Calculated properties

Crystal, System, Method, Remark, 1σ site-to-site variation in initial-state ΔBE(O 1s) [eV]
Hf0.5Zr0.5O2 (orthorhombic) between two W(001) contacts, mean line of the regular O atoms 3 to 5.5 Å from the metal in the orthorhombic Hf0.5Zr0.5O2 in a stack, PBEsol on r2SCAN geometries, one small model of the interface, 0.35